According to r2SCAN, an O atom (neighbours Ga at 1.83 Å (which has 4 O), Ga at 1.87 Å (3 O), In at 2.34 Å (5 O); 2.72 Å from the defect) at an O vacancy (charge +1; the missing O was bonded to 2 Ga and 1 Zn; nearest metals Ga at 1.8 Å, Zn at 2.1 Å, Ga at 2.7 Å, Zn at 3.1 Å and Zn at 3.6 Å) in amorphous InGaZnO4 of low density (5.24 g/cm³) (remark: a learned potential made the glass; this form is never the stable one in HSE06) has a N_s↑ − N_s↓ in the atom's PAW sphere of 0.007 electrons and a p-electron spin moment of the atom within its PAW sphere of 0.042 electrons. At the r2SCAN-D4/SMD//B3LYP-D4 level, aqueous Ga-P scission with OH⁻ as the etching species (Ga(OH)2(H2O)-PH2 cluster for GaP) (1 further explicit water, etchant at 1 mol/L, hydrolysis) (remark: this method missed its lab check; the metal has fewer neighbors than in many solids, so may react far more easily than its film; the metal may hold too few waters; with so few waters the separated reactants lie too high, so the etchant seems too reactive; ωB97M-V's barriers on metals are below measured ones) shows a ΔG‡(25 °C, largest rise from reactants or any earlier minimum) of 98.6 kJ mol⁻¹ and a base-10 logarithm of the per-bond Eyring rate in s⁻¹ at 25 °C and an etchant concentration of 1 mol L⁻¹ of -4.5. According to HSE06 on r2SCAN+rVV10 geometries, zinc blende GaN with Mg on 12.5% of the cation sites and Hf on 12.5% of the cation sites (stress-free, one quasi-random Ga36Mg6Hf6N48 cell) (remark: not checked against measurements) has a ΔE vs. wurtzite (B4) of 21.4 meV per formula unit. According to HSE06 on r2SCAN geometries, an O atom (bonded to 1 In and 2 Ga at 1.86 to 2.20 Å) in amorphous In-Ga-Zn oxide (In:Ga:Zn = 2:2:1) (defect-free, quenched sample 3) (remark: such values missed their lab check; a learned potential made the glass) has a ¹⁷O quadrupole coupling C_Q (eQV_zz/h) of 6.00 MHz.